Computed values

bixbyite In₂O₃, complex formed by the H interstitial and the F interstitial (Hᵢ–Fᵢ), charge 0, C1 symmetry, local vibrational mode: the 6th highest of 6, mostly of atoms other than the defect's H and F; DFT-r2SCAN (remark: may lie within the host's longitudinal optical band); fractional contribution to the kinetic energy of the mode from one oxygen atom located 0.98 Å from the defect hydrogen 0.31; largest single-atom fractional contribution to the kinetic energy of the mode among 3 nearby oxygen atoms 0.23; normalized kinetic energy distribution (KED) weight of the O atom contributing 2nd most to the mode out of 3 nearby 0.06; fractional contribution of a nearby oxygen atom to the kinetic energy of the mode (3rd highest of 3 such contributions) 0.05; mode kinetic energy fraction on the defect H 0.03
Si, complex formed by B on a lattice site and Al on a lattice site (B_Si–Al_Si), charge -1, C3v symmetry, local vibrational mode: the only one, 2-fold degenerate; DFT-r2SCAN; mode kinetic energy fraction on the defect B 0.79; kinetic energy distribution (KED) fraction for one silicon atom 2.04 Å from the defect's boron 0.07; squared amplitude of the normalised mass-weighted eigenvector on a Si atom 2.05 Å from the defect B, larger of 2 such values 0.06; squared amplitude of the normalised mass-weighted eigenvector on a Si atom 2.05 Å from the defect B, smaller of 2 such values 0.06
o-HfO₂ in Pca2₁, complex formed by the H interstitial and Al incorporated on the Hf sublattice (Hᵢ–Al_Hf), charge -2, C1 symmetry, local vibrational mode: the 2nd highest of 3; DFT-r2SCAN; mode kinetic energy fraction on the defect H 0.93; fractional contribution to the kinetic energy of the mode from one oxygen atom located 2.27 Å from the defect hydrogen 0.02; fractional contribution to the kinetic energy of the mode from one oxygen atom located 2.25 Å from the defect hydrogen 0.02
4H-SiC, complex formed by a C interstitial and a C interstitial (Cᵢ–Cᵢ), 4H polytype, charge 0, Cs symmetry, local vibrational mode: the 6th highest of 7; DFT-r2SCAN (remark: may lie within the host's longitudinal optical band); fractional contribution to the mode kinetic energy from one C neighbor 1.42 Å from the defect's C 0.34; kinetic energy distribution (KED) fraction for one of the two C atoms in the defect 0.17; kinetic energy distribution (KED) fraction for one silicon atom 1.71 Å from the defect's carbon 0.12; mode kinetic energy fraction on the second of the defect's two C atoms 0.08; kinetic energy distribution (KED) fraction for one silicon atom 1.75 Å from the defect's carbon 0.03
beta-Si₃N₄, Mg incorporated on the Si sublattice (Mg_Si), charge 0, Cs symmetry, local vibrational mode: the 4th highest of 6, mostly of atoms other than the defect's Mg, in a phonon gap; DFT-r2SCAN; fractional contribution to the kinetic energy of the mode from one nitrogen atom located 1.96 Å from the defect magnesium 0.55; mode kinetic energy fraction on the defect Mg 0.06
ordered Hf₀.₅Zr₀.₅O₂ in Pc, complex formed by Sr incorporated on the Hf sublattice and C incorporated on the O sublattice (Sr_Hf–C_O), polar orthorhombic phase, Hf and Zr in alternate (001) planes, charge +4, at a 3-fold site of O, C1 symmetry, local vibrational mode: the 4th highest of 5; DFT-r2SCAN (remark: the structure changed as it relaxed); mode kinetic energy fraction on the defect C 0.71; fractional contribution to the kinetic energy of the mode from one oxygen atom located 1.29 Å from the defect carbon 0.12; fractional contribution to the kinetic energy of the mode from one oxygen atom located 1.27 Å from the defect carbon 0.09; fractional contribution to the kinetic energy of the mode from one oxygen atom located 1.28 Å from the defect carbon 0.07
low quartz (SiO₂), complex formed by an O interstitial and S incorporated on the O sublattice (Oᵢ–S_O), charge +1, C1 symmetry, local vibrational mode: the only one, mainly a stretch of S-O, in a phonon gap; DFT-r2SCAN; mode kinetic energy fraction on the defect O 0.67; fractional contribution to the kinetic energy of the mode from one sulfur atom located 1.58 Å from the defect oxygen 0.18; squared amplitude of the normalized mass-weighted eigenvector on an O atom close to the defect 0.03; kinetic energy distribution (KED) fraction for one silicon atom 1.69 Å from the defect's oxygen 0.03; angle between the c axis and the displacement of the defect O atom 59 °
α-Al₂O₃, complex formed by the H interstitial and Ga incorporated on the Al sublattice (Hᵢ–Ga_Al), charge -1, C3 symmetry, local vibrational mode: the 2nd highest of 2, a bend or wag of H across its bonds to Ga and Al, 2-fold degenerate; DFT-r2SCAN; mode kinetic energy fraction on the defect H 0.94
InGaZnO4 in P2/m, Si on Ga's site next to interstitial O, Ga and Zn ordered in rows, charge -1, C1 symmetry, local vibrational mode: the 4th highest of 4, mainly a stretch of O-Si; DFT-r2SCAN; fractional contribution to the kinetic energy of the mode from one oxygen atom located 1.72 Å from the defect silicon 0.52; mode kinetic energy fraction on the defect Si 0.17; squared amplitude of the normalized mass-weighted eigenvector on an O atom close to the defect 0.09; fractional contribution to the kinetic energy of the mode from one oxygen atom located 1.89 Å from the defect silicon 0.05; fractional contribution to the kinetic energy of the mode from one oxygen atom located 1.66 Å from the defect silicon 0.04; fractional contribution to the kinetic energy of the mode from one oxygen atom located 1.70 Å from the defect silicon 0.03
wurtzite GaN in P63mc, B on Ga's site next to interstitial H, charge +1, Cs symmetry, local vibrational mode: the 6th highest of 13, a bend or wag of H across its bond to N; DFT-r2SCAN (remark: may lie within the host's longitudinal optical band); mode kinetic energy fraction on the defect H 0.56; fractional contribution to the kinetic energy of the mode from one nitrogen atom located 1.01 Å from the defect hydrogen 0.27; fractional contribution to the mode's kinetic energy from the larger contributor of 2 nitrogen atoms 1.52 Å from the defect's boron 0.04; mode kinetic energy fraction on the defect B 0.04; mode kinetic energy fraction on N at 1.52 Å from the defect B atom (lower value of 2 such neighbors) 0.03; angle between the c axis and the displacement of the defect H atom 89 °
GaAs, complex formed by the H interstitial and Sn incorporated on the Ga sublattice (Hᵢ–Sn_Ga), charge 0, C3v symmetry, local vibrational mode: the 2nd highest of 2, a bend or wag of H across its bond to Sn, 2-fold degenerate; DFT-r2SCAN; mode kinetic energy fraction on the defect H 0.99
monoclinic ZrO2 in P21/c, N on O's site next to interstitial H, charge +2, at a 3-fold site of O, C1 symmetry, local vibrational mode: the 3rd highest of 3, mainly a stretch of O-N; DFT-r2SCAN; mode kinetic energy fraction on the defect N 0.51; fractional contribution to the kinetic energy of the mode from one oxygen atom located 1.48 Å from the defect nitrogen 0.42; mode kinetic energy fraction on the defect H 0.04